Calculated properties

Within DFT-PBEsol, Ruddlesden–Popper Sr$_3$Ti$_2$O$_7$ is found to have a lattice parameter a of 3.890 Å, a c of 20.25 Å, a ρ of 5.099 g cm⁻³ and a mean NN distance of 2.103 Å. Experiment gives it a = 3.9, c = 20.38 Å (Sr3Ti2O7 type). Within DFT (LDA), YScInN$_3$ [Cm, no. 8] (+4.5% shear strain between [001] and [010]) is found to have an average electron effective mass of 0.35 m₀. γ-GaSe [R3m, no. 160] (+1% biaxial strain in the (0001) plane) was studied in r²SCAN+D3(BJ), where its lattice parameter a equals 3.791 Å, its c equals 23.92 Å, its ρ equals 4.976 g cm⁻³, its mean NN distance equals 2.449 Å, its shortest bond length from Ga to its first coordination sphere equals 2.430 Å and its distance from Ga to its farthest first-shell neighbor equals 2.468 Å. Measurements on unstrained GaSe (hexagonal, c = 23.86 polytype, R3m) find a = 3.74, c = 23.86 Å. Measurements on unstrained GaSe (phase not stated) find a density of 5.03 g/cm³ (298 K). Within r²SCAN+rVV10, TaWSe$_4$ [P$\bar{3}$m1, no. 164] (+1% biaxial strain in the (0001) plane) is found to have a calculated E$_{gap}$ of 0.00 eV. beta-Si$_3$N$_4$ [P6$_3$/m, no. 176] (+0.8% uniaxial strain along [0001]) was studied in DFT-PBE, where its mean transverse strain ε$_{trans}$ equals -0.143 %. Within DFT-PBEsol, Ti$_3$W$_3$Ru$_7$ [R3m, no. 160] (-1.2% biaxial strain in the (0001) plane) is found to have a mean atomic volume of 14.6 Å³/atom. Within DFT-PBE, SrFI [P4/nmm] is found to have a frequency of the lowest Γ-point optical mode (negative values denote imaginary frequencies) of 47.44 1/cm, an orientationally averaged electronic relative permittivity ε$_r$,∞ of 3.200, a long-wavelength refractive index n$_∞$ averaged over polarisation directions of 1.789 and an optical birefringence (extraordinary minus ordinary) of -0.144. Within DFT-r2SCAN, B2 CoGa [Pm-3m] (-3% biaxial strain in the (001) plane) (remark: doubtful: differences from other cells or methods may come from unequal k-meshes, smearings or other settings) is found to have a frequency of the lowest Γ-point optical mode (negative values denote imaginary frequencies) of 245.2 1/cm.